| formula | space group | method | remark | result |
|---|---|---|---|---|
| Br6MnSn2 | C2/m | r²SCAN+rVV10 | the magnetic order is undecided | largest atomic moment 4.47 μB; magnetisation 0.22 T; lead of parallel spins over the best other order -4 meV per magnetic atom |
| O12ReSc6 | R-3 | a search for hops corrected in HSE06 (with a learned potential, which alone relaxed some or all structures) | here with no correction for the supercell's size | migration barrier for O by vacancies along the easiest path, by HSE06 0.97 eV |